First-principles data

formula & system & functional & remark & EA [eV] \\
\hline
In$_{5}$GaSe$_{6}$ & isolated sheet, +4.8% biaxial strain in its plane & DFT (PBE) & - & 5.0 \\
GeSb$_{2}$Se$_{2}$Te$_{2}$ & isolated sheet & HSEsol & doubtful & 5.6 \\
indium(II) selenide & isolated sheet & r2SCAN meta-GGA & - & 3.6 \\
ordered MoSe$_{0.5}$Te$_{1.5}$ & isolated sheet, -0.5% uniaxial strain in its plane, at right angles to a shortest lattice vector & RPBE & doubtful & 3.4 \\